{"formula": "ScCu2Al3", "sg": "P6/mmm", "case": "substitutional Hf on the Sc site (Hf_Sc), 25% Hf doping", "xc": "PBEsol", "remark": "doubtful: the k-mesh, or the interpolation on it, may be too coarse", "density of states within about 0.4 eV of the Fermi level [states/eV per atom]": 0.323}
{"formula": "LaTiIr2Ga", "sg": "I-4m2", "case": "(100) surface, 6.1 Å film", "xc": "PBEsol", "density of states within about 0.2 eV of the Fermi level [states/eV per atom]": 0.690}
{"formula": "K2SO3", "sg": "P-3m1", "case": "substitutional Ra on the K site (Ra_K) (site 3 of 3), 1 of 12 replaced", "xc": "HSE06", "remark": "doubtful: the cell's symmetry or starting geometry may have kept it from a lower structure", "calculated widest gap near the Fermi level [eV]": 5.311, "calculated gap between filled and empty levels [eV]": 0.000}
{"formula": "Mg3La4Co2", "sg": "P2/m", "case": "(110) surface, 13.2 Å film", "xc": "PBEsol", "density of states within about 0.2 eV of the Fermi level [states/eV per atom]": 0.907}